First-principles data

When a (110)-oriented surface of cubic BaTcO3 (Pm-3m) is calculated with DFT-r2SCAN, the γ_surf is 1.50 J m-2. When a (100)-oriented surface of tetragonal RbTiF4 (P4/nmm) is calculated with DFT-r2SCAN, the γ_surf is 0.53 J m-2. When the (010) surface of ZrNb3Cr2Mn6 (Cm) is calculated with DFT-r2SCAN, the γ_surf is 2.19 J m-2. We ran r2SCAN+rVV10 on a (101)-oriented surface of tetragonal Cu2FeAlTe4 (P-4m2) (remark: may be polar) and found that its γ_surf is 0.49 J m-2. When a (114)-oriented surface of tetragonal K4CdSF4 (I4/mmm) is calculated with DFT-r2SCAN (remark: perhaps lowered by a distortion), the γ_surf is 0.30 J m-2. We ran DFT-r2SCAN on a (111)-oriented surface of monoclinic ScBe4C2N (P2_1/m) and found that its γ_surf is 1.36 J m-2. When the (11-22) surface of Sc2Co3Si (P63/mmc) (no spin) is calculated with DFT-PBEsol, the γ_surf is 2.28 J m-2. We ran DFT-r2SCAN on a (10-14)-oriented surface of hexagonal Hf2TaC2N (P6_3/mmc) and found that its γ_surf is 2.77 J m-2. We ran DFT-r2SCAN on a (111)-oriented surface of monoclinic Cu2NbSbO6 (C2/m) and found that its γ_surf is 0.64 J m-2. We ran r2SCAN+U on a (11-21)-oriented surface of trigonal La3Cu2InO9 (P-3c1) (remark: may be polar) and found that its γ_surf is 1.24 J m-2. We ran DFT-r2SCAN on the (10-12) surface of Hf4VC3P2 (P-3m1) and found that its γ_surf is 1.77 J m-2. When the (0001) surface of Zr3TaRe6Zn2 (P3m1) is calculated with DFT-r2SCAN, the γ_surf is 2.39 J m-2. When a (110)-oriented surface of cubic Nb3Zn (Pm-3n) is calculated with DFT-r2SCAN, the γ_surf is 2.27 J m-2. We ran DFT-PBEsol on a (01-12)-oriented surface of rhombohedral Zr2Nb4Mn7 (R-3m) (spin-unpolarized) and found that its γ_surf is 2.95 J m-2. We ran DFT-r2SCAN on the (221) surface of Na4PbO4 (Cmcm) and found that its γ_surf is 0.63 J m-2. We ran r2SCAN+rVV10 on a (40-1)-oriented surface of monoclinic CsEu2F7 (C2/m) and found that its γ_surf is 0.50 J m-2.